| formula | symmetry | theory | density [g/cm³] | mean distance to the nearest neighbour [Å] | lattice constant a [Å] | lattice constant c [Å] | mean distance from the Hf site to its 12 nearest neighbours [Å] |
|---|---|---|---|---|---|---|---|
| trigonal Hf2TiRh9 | P-3m1 | r2SCAN | 12.56 | 2.716 | 5.497 | 6.725 | 2.759 |